K substituting for Cs (4-fold site) in Cs4In2S5 (P-1) (1 in 16) was studied in LC-ωPBE+SOC, where its calculated widest gap near the Fermi level equals 8.337 eV and its calculated gap between filled and empty levels equals 8.337 eV.
Within HISS, a substitutional scandium impurity at the gallium site (site 2 of 2) in Ga4O7Sr (C2/c, #15) (1 in every 8 substituted) is found to have a calculated widest gap near the Fermi level of 5.444 eV and a calculated gap between filled and empty levels of 5.444 eV.
Within r²SCAN, a (110) film of Hf3SiN (about 10 Å thick (on the ordered crystal's own axes), with Zr for the outermost Hf) is found to have a work function of 3.50 eV.
Within PBEsol, the (001) surface of CdHgTe2 (Pnma) (12.1 Å film) is found to have an ionization potential of 4.81 eV.
Within HSE06, a substitutional zirconium impurity at the titanium site in Co2IrTi (P4/mmm, #123) (1 in every 8 substituted) is found to have a substitution energy of 0.37 eV.
Within PET-OMAD-S (machine-learned potential), Ga2InMg5Y8 (I4mm, #107) (long dopant–dopant distance) is found to have an interaction energy of the pair (negative for attraction) of -0.002 eV.
Within HSE06, the L10 AuCu (101) surface (film thickness 6.6 Å) (remark: doubtful: it includes the strain energy of another functional's geometry) is found to have a surface energy of 1.01 J/m².
Within HSE06, Co3MoNi4 (I4/mmm, #139) is found to have a net magnetic moment of 1.03 μB per atom.